Computed values

ωB97X-D3(BJ) gives the transition state of the gas-phase ligand exchange RuOF4 + Al(CH3)2Cl → RuOClF3 + Al(CH3)2F (singlet path, step 2 of 2) an interatomic distance R(Ru-F) for the bond cleaved during the reaction of 2.15 Å, a Ru–F Mayer BO (bond cleaved in the reaction) of 0.36, an interatomic distance R(Al-Cl) for the bond cleaved during the reaction of 2.87 Å, an Al–Cl Mayer BO (bond cleaved in the reaction) of 0.17, a separation of the ruthenium and chlorine atoms between which the reaction forms a bond of 2.29 Å and a Mayer bond order of the new Ru–Cl bond made by the reaction of 0.97. ωB97X-D3(BJ) gives the entrance-channel complex of the gas-phase RuOF₄ + CH₃OH → RuO(CH₃O)F₃ + HF protolysis (S = 0) an interatomic distance R(Ru-F) for the bond cleaved during the reaction of 1.86 Å, a Ru–F Mayer BO (bond cleaved in the reaction) of 0.78, an interatomic distance R(H-O) for the bond cleaved during the reaction of 0.97 Å, a H–O Mayer BO (bond cleaved in the reaction) of 0.94, a separation of the ruthenium and oxygen atoms between which the reaction forms a bond of 2.31 Å and a Mayer bond order of the new Ru–O bond made by the reaction of 0.36. ωB97X-D3(BJ) predicts that the product-side complex on the gas-phase ligand-exchange pathway from RuOF₄ + AlI₃ to RuOF₃I + AlFI₂ (S = 0) has an interatomic distance R(Ru-F) for the bond cleaved during the reaction of 2.26 Å, a Ru–F Mayer BO (bond cleaved in the reaction) of 0.31, an interatomic distance R(Al-I) for the bond cleaved during the reaction of 4.80 Å, an Al–I Mayer BO (bond cleaved in the reaction) of 0.00, a separation of the ruthenium and iodine atoms between which the reaction forms a bond of 2.51 Å and a Mayer bond order of the new Ru–I bond made by the reaction of 1.27. ωB97X-D3(BJ) predicts that the reactant complex of the gas-phase protolysis Ru(CH3O)F4 + CH3OH → Ru(CH3O)2F3 + HF (quartet) has an interatomic distance R(Ru-F) for the bond cleaved during the reaction of 1.86 Å, a Ru–F Mayer BO (bond cleaved in the reaction) of 0.80, an interatomic distance R(H-O) for the bond cleaved during the reaction of 0.97 Å, a H–O Mayer BO (bond cleaved in the reaction) of 0.93, a separation of the ruthenium and oxygen atoms between which the reaction forms a bond of 2.13 Å and a Mayer bond order of the new Ru–O bond made by the reaction of 0.39. ωB97X-D3(BJ) predicts that the reactant complex of the gas-phase protolysis Ru(NH2)2F3 + NH3 → Ru(NH2)3F2 + HF (doublet) has an interatomic distance R(Ru-F) for the bond cleaved during the reaction of 1.89 Å, a Ru–F Mayer BO (bond cleaved in the reaction) of 0.70, an interatomic distance R(H-N) for the bond cleaved during the reaction of 1.02 Å, a H–N Mayer BO (bond cleaved in the reaction) of 0.96, a separation of the ruthenium and nitrogen atoms between which the reaction forms a bond of 2.21 Å and a Mayer bond order of the new Ru–N bond made by the reaction of 0.44.